r²SCAN predicts that Mn substituting for Ru at the coincidence interface of RuAl(110) with N-terminated TiN(111) (most stable site, one solute atom per 1.64 nm², matched at 13:21 surface cells, rotated by 11.3°, TiN strained by 1.7% and -1.2%) (remark: an idealized interface, with no sites tried inside the TiN) has a solute-to-nearest-N distance for the Mn solute of 2.07 Å, a solute-to-nearest-Al distance for the Mn solute of 2.65 Å, a solute-to-nearest-Ti distance for the Mn solute of 2.78 Å, an atoms-in-molecules (AIM) charge of the Mn solute atom of 0.62 e, a Hirshfeld spin moment of the Mn solute of 3.63 Bohr magnetons and a Mn solute Voronoi volume of 12.3 Å^3.
PBEsol (partly with r²SCAN force constants) + T-matrix and Boltzmann transport predicts that interstitial Al in zinc-blende Ge₀.₅Si₀.₅ (ordered structure, +1 charge state, electron-phonon scattering neglected) (remark: the same calculation in r2SCAN missed its lab check on dopants that give free carriers; from a small supercell, whose images affect the defect strongly; the real, disordered material conducts heat much less well) has a critical defect density nc for a 10% loss of lattice thermal conductivity (LTC) at 300 K of 9.7e+18 per cm³ and a critical defect density nc for a 50% loss of lattice thermal conductivity (LTC) at 300 K of 1.5e+20 per cm³.
HISS predicts that Cl interstitial in low-density amorphous InGaZnO₄ (4.75 g/cm³) (site with chloride when q = -1, Cl–Zn bond lengths 2.25 and 2.67 Å, n-type limit with EF at the CBM, vs. 1/2 Cl₂) (remark: a learned potential made the glass; not checked against measurements; one site in one model) has a ΔEf (charge -1) of -2.72 eV.
HSE06 gives interstitial Mg in BN [F-43m] (charge +2) (remark: from a small supercell, whose images affect the defect strongly) a shortest Mg–B distance around Mg (×4) of 1.80 Å, a force constant k of the Mg–B stretch (4 nearest B atoms) of 23.6 eV/Å², a shortest Mg–N distance around Mg (×6) of 1.87 Å and a force constant k of the Mg–N stretch (6 nearest N atoms) of 13.4 eV/Å².
r²SCAN on rescaled PBEsol geometries predicts that a free-standing 1.21 nm thick (100) film of Co [Fm-3m] (7 atomic layers, 300 K, current along [001]) (remark: not checked against measurements) has a ballistic electrical conductance per unit width with a rigid -0.2 eV shift of the Fermi level of 19.0 G₀/nm, a ballistic electrical conductance per unit width with a rigid -0.1 eV shift of the Fermi level of 18.8 G₀/nm, a ballistic electrical conductance per unit width with a rigid +0.1 eV shift of the Fermi level of 20.2 G₀/nm and a ballistic electrical conductance per unit width with a rigid +0.2 eV shift of the Fermi level of 20.8 G₀/nm.
scalar-relativistic r²SCAN predicts that the Ne + Rh system (two neutral atoms in free space) (lowest-lying state found, unrestricted orbitals) has a mean-square total spin ⟨S²⟩ at a distance of 1.1 Å of 0.76, a mean-square total spin ⟨S²⟩ at a distance of 1.2 Å of 0.76, a mean-square total spin ⟨S²⟩ at a distance of 1.3 Å of 0.76, a mean-square total spin ⟨S²⟩ at a distance of 1.4 Å of 0.75, a mean-square total spin ⟨S²⟩ at a distance of 1.5 Å of 0.75 and a mean-square total spin ⟨S²⟩ at a distance of 1.6 Å of 0.85.
r²SCAN with HSE06 band edges predicts that N on O's site in YAG (Y3Al5O12) [Ia-3d] (remark: a further charge may be stable; this method missed its lab check) has a q_min (lowest stable charge state) of -1 e.
HISS predicts that Rh at a substitutional site in diamond-cubic germanium (total magnetic moment 0 μB for q = +1 and 1 μB for q = 0) (remark: such values missed their lab check) has a Franck–Condon shift dFC in charge state +1, from the geometry of charge state 0 of 0.15 eV, a Huang–Rhys factor on the q = +1 potential energy surface, starting from the q = 0 structure of 13, a ħΩ (charge +1, +1/0 configuration coordinate) of 12 meV, a Franck–Condon shift dFC in charge state 0, from the geometry of charge state +1 of 0.13 eV, a Huang–Rhys factor on the q = 0 potential energy surface, starting from the q = +1 structure of 11 and a ħΩ (charge 0, +1/0 configuration coordinate) of 11 meV.